First-principles data

Q: What does LAK on r2SCAN geometries give for an O atom (bonded to 3 In and 1 Zn; 2.80 Å from the defect) at interstitial H (charge -1; as H on metal; nearest metals Zn at 1.6 Å, Zn at 1.7 Å, Zn at 2.9 Å, Zn at 3.1 Å and In at 3.3 Å) in amorphous InGaZnO4 of low density (5.53 g/cm³) (remark: such values missed their lab check; a learned potential made the glass; usually not the lowest form at this charge)?
A: The ¹⁷O QCC (C_Q) is 1.83 MHz.